Computed values

Compound, Symmetry, Theory, Lowest zone-centre optic mode frequency (negative when imaginary) [cm-1]
MgLaGa2, P4/mmm, PBEsol, 53.78